Crystal & Space group & Functional & Remark & Result \\
\hline
VSnPtSe6 & Cm & r²SCAN+D3(BJ) & - & mean bond length between the V site and its 6 nearest neighbours 2.544 Å \\
Au2NiIr2 & R-3m, rhombohedral & PET-OMat-S (machine-learned potential) & - & atomic volume 15.2 Å³ per atom \\
Co2PtNiAl2 & P-4m2 & DFT (PBEsol) & doubtful & degree of spin polarisation around EF -50.34 %; largest on-site spin moment 0.985 μ_B \\
YBi3O4Se2 & Amm2 & revTPSS & - & calculated band gap Eg 1.48 eV \\